Crystal; Case; Functional; Remark; Reaction energy (electronic) [eV]; Δ_rG at 200 °C, p_i = 1 bar for every gas [eV]; Δ_rG at 300 °C, p_i = 1 bar for every gas [eV]; Δ_rG at 400 °C, p_i = 1 bar for every gas [eV]
reaction Mo((CH3)3CN)2(N(CH3)2)2(g) + 12 O2(g) → Mo(s) + 12 CO2(g) + 15 H2(g) + 2 N2(g); -; RPBE//rev-vdW-DF2; this method missed its lab check, putting depositions too far uphill; -42.20; -54.01; -55.91; -57.85
reaction Ru(chd)(CO)3(g) + 1/2 O2(g) → Ru(s) + C6H6(g) + 3 CO(g) + H2O(g); chd: 1,3-cyclohexadiene; r2SCAN+rVV10//rev-vdW-DF2; this method missed its lab check, putting depositions too far uphill; 0.41; -2.20; -2.70; -3.19
reaction 1/2 [Cu(Me-amd)]2(g) → Cu(s) + 1/2 HMe-amd(g) + 1/2 CH3NC(CH3)NCH2(g); HMe-amd: N,N'-dimethylacetamidine, Me-amd: N,N'-dimethylacetamidinate; optB88-vdW//rev-vdW-DF2; this method missed its lab check, putting depositions too far uphill; 0.14; -0.37; -0.47; -0.57
reaction Hf(N(CH3)2)3Cp(g) + 13/2 SiH2I2(g) → HfSi(s) + SiI4(g) + 4 C2H4(g) + 9/2 SiI2(g) + 3 HCN(g) + 17/2 H2(g); -; rev-vdW-DF2; this method missed its lab check, putting depositions too far uphill; 13.75; 3.52; 1.66; -0.21
reaction WCl6(g) + 3 chd(g) → W(s) + 3 C6H6(g) + 6 HCl(g); chd: 1,3-cyclohexadiene; r2SCAN+rVV10//rev-vdW-DF2; this method missed its lab check, putting depositions too far uphill; 0.76; -3.02; -3.68; -4.35
the reaction NiCp(NO)(g) + 5/2 H2(g) → Ni(s) + 5/2 C2H4(g) + NO(g); -; optB88-vdW//rev-vdW-DF2; this method missed its lab check, putting depositions too far uphill; 0.76; 0.61; 0.52; 0.43
the reaction Cu(hfac)(vtms)(g) + 2 Al(C2H5)3(g) → CuAl(s) + Al(C2H5)2(hfac)(g) + vtms(g) + 2 C2H4(g) + 2 C2H6(g); hfac: hexafluoroacetylacetonate, vtms: vinyltrimethylsilane, SiC5H12; rev-vdW-DF2; this method missed its lab check, putting depositions too far uphill; -2.18; -4.04; -4.41; -4.76
reaction 2 Ni(iPr-dad)2(g) + 1/2 Si2Cl6(g) → Ni2Si(s) + 4 CH3CN(g) + 6 C2H4(g) + 4 C2H2(g) + 4 HCN(g) + 13/2 H2(g) + 3 HCl(g); iPr-dad: 1,4-diisopropyl-1,4-diazabutadiene; r2SCAN+rVV10//rev-vdW-DF2; this method missed its lab check, putting depositions too far uphill; 29.92; 7.93; 4.03; 0.13